Formula	Method	Remark	Result
Bi₃Se₄(0001) on a La₂SiO₅(100) substrate	r2SCAN+rVV10 with HSE06 band edges	this method failed a lab check: a barrier's change between two metals on one substrate	n-type barrier height 4.31 eV; p-type barrier height 1.93 eV
1L Bi₂Se₃ on a NiSi₂(111) electrode	r2SCAN+rVV10 with HSE06 band edges	this method failed a lab check: a barrier's change between two contacts, against spectra	p-type barrier height 1.746 eV
Sn(100)/B-terminated ZrB₂(0001)	r2SCAN+rVV10	-	work of separation 2.40 J/m^2; W_ad (capped at 2γ_metal) 1.19 J/m^2; contact angle 0 degrees; interfacial spacing d 2.29 angstrom
NaInS₂(101̄4) deposited on CdZnTe₂(100) [zincblende (110)]	r2SCAN+rVV10 with HSE06 band edges	-	valence band lineup (NaInS₂ measured from CdZnTe₂) -1.84 eV; conduction band lineup (NaInS₂ measured from CdZnTe₂) -0.57 eV